## AsBa2Li2Sb (P-6m2, No. 187)
HSE06 results
calculated band gap: 1.36 eV

## TiNbAs (P4/nmm), on the lattice of ScNbAs
PBEsol results
calculated band gap: 0.00 eV